Calculated properties

Task: estimate the DFT (r2SCAN) result for CdHg$_2$Zn$_2$Te$_5$ (cadmium mercury zinc telluride) in R3m, #160.
Answer: density 6.523 g/cm³, mean NN distance 2.733 Å, unit-cell parameter a 4.514 Å, lattice parameter c 111.0 Å and average distance from the Te site to its 4 nearest neighbors 2.770 Å